Task: estimate the transition-state theory on r2SCAN+rVV10 result for isopropoxodimethylaluminium adsorbed on a full inhibitor layer of (dimethylamino)trimethylsilane (bound by SiMe3(NMe2) + H* → SiC3H9* + C2H7N; 2.7 per nm²), less one molecule per cell, on amorphous Al2O3 with 7.2 OH per 100 Å² of surface (simulation cell cross-section 1.11 nm²) (remark: not checked against measurements; one patch of a glass that a learned potential made; the slab has a lower form; with estimated vibrations).
Answer: Arrhenius activation energy of molecular desorption (250 °C) 2.24 eV, log10 of the prefactor of molecular desorption in s⁻¹ (250 °C) 20.6, log10 of the rate constant of molecular desorption in s⁻¹ (150 °C) -6.1, log10 of the rate constant of molecular desorption in s⁻¹ (250 °C) -1.0 and log10 of the rate constant of molecular desorption in s⁻¹ (350 °C) 2.5

Q: What does transition-state theory on optB88-vdW//r2SCAN+rVV10 give for bis(cyclopentadienyl)dimethylhafnium adsorbed on a full inhibitor layer of butylphosphonic acid (bound by BuPO3H2 → PC4H10O3* + ½ H2; 5.4 per nm²) on bare W(110) (1.48 nm² cell) (remark: not checked against measurements; with estimated vibrations)?
A: The Arrhenius activation energy of molecular desorption (250 °C) is 0.66 eV, the log10 of the rate constant of molecular desorption in s⁻¹ (150 °C) is 9.9, the log10 of the rate constant of molecular desorption in s⁻¹ (250 °C) is 11.4 and the log10 of the rate constant of molecular desorption in s⁻¹ (350 °C) is 12.4.

Q: What does transition-state theory on rev-vdW-DF2//r2SCAN+rVV10 give for MoF6 adsorbed on Pt(111) (clean surface) (simulation cell cross-section 1.07 nm²) (remark: this method missed its lab check on desorption; a structure isn't fully relaxed; its electronic state is in doubt)?
A: The Arrhenius activation energy of molecular desorption (250 °C) is 0.28 eV, the log10 of the rate constant of molecular desorption in s⁻¹ (150 °C) is 11.6, the log10 of the rate constant of molecular desorption in s⁻¹ (250 °C) is 12.3, the log10 of the rate constant of molecular desorption in s⁻¹ (350 °C) is 12.7 and the log10 of the rate constant of molecular desorption in s⁻¹ (450 °C) is 13.0.

Q: What does transition-state theory on r2SCAN+rVV10 give for MoCl5 adsorbed on a full inhibitor layer of aniline (bound by aniline → C6H6N* + H*; 1.7 per nm²) on clean a-HfO2 surface (simulation cell cross-section 1.19 nm²) (remark: not checked against measurements; one patch of a glass that a learned potential made; with estimated vibrations)?
A: The Arrhenius activation energy of molecular desorption (400 °C) is 2.53 eV, the log10 of the prefactor of molecular desorption in s⁻¹ (400 °C) is 18.9, the log10 of the rate constant of molecular desorption in s⁻¹ (250 °C) is -5.5, the log10 of the rate constant of molecular desorption in s⁻¹ (400 °C) is 0.0 and the log10 of the rate constant of molecular desorption in s⁻¹ (550 °C) is 3.4.